Calculated properties

amorphous 43.9Bi2O3-56.1PbO (mol%) was studied in r2SCAN with HSE06's shift (remark: a learned potential made the glass), where its calculated Tauc gap equals 2.81 eV and its index of refraction at 633 nm equals 2.415.
Within r2SCAN with HSE06's shift, amorphous Ga10Sn8Te50S32 (remark: a learned potential made the glass; this method failed a lab check: Tauc gap, between like materials) is found to have a calculated Tauc gap of 0.495 eV.
amorphous 61.1MgO-20.8Al2O3-18.1B2O3 (mol%) was studied in r2SCAN (remark: a learned potential made the glass), where its zero-frequency dielectric constant equals 7.91.
amorphous Si50Ca32Y18 oxynitride with 24% N was studied in r2SCAN with HSE06's shift (remark: a learned potential made the glass), where its calculated Tauc gap equals 4.93 eV and its index of refraction at 633 nm equals 1.812.